DFT results

HSE06 run on ordered Mg0.25Cd0.75Te (Cm), As-on-Te substitution (As_{Te}) (site 3 of 4), 1 in every 24 substituted finished: calculated widest gap in the density of states around E_F = 1.750 eV, calculated ε(lowest unoccupied) − ε(highest occupied) = 0.000 eV
PBEsol run on Cu2ZnSiS4 (Pmn2_1), Ge-on-Si substitution (Ge_{Si}), 1 in every 4 substituted finished: calculated widest gap in the density of states around E_F = 1.046 eV, calculated ε(lowest unoccupied) − ε(highest occupied) = 1.046 eV; vs lab value: undoped Cu2ZnSiS4 (orthorhombic, wurtzite-derived, Pmn21): band gap = 3.04 eV